DFT-r2SCAN predicts that Zr3SiO8 (#121) has a calculated smallest direct band-gap energy E_g,dir of 4.68 eV.

r2SCAN+rVV10 gives Cs2CeBr6 (P-3m1) a ρ of 4.47 g/cm^3, an energy above the lowest-energy combination of other phases of -56 meV/atom and a cohesive energy of 3.63 eV per atom.

rev-vdW-DF2 predicts that Ca3SnGe2Te6 (#6) has a magnetic moment of 0.00 μB/atom.

As measured, Ga2S3 (γ, F-43m) has an electronic permittivity of 5.8 (298 K, infrared reflectivity). DFT-r2SCAN predicts that Ga2S3 (Cmc21) has a high-frequency dielectric constant of 5.62.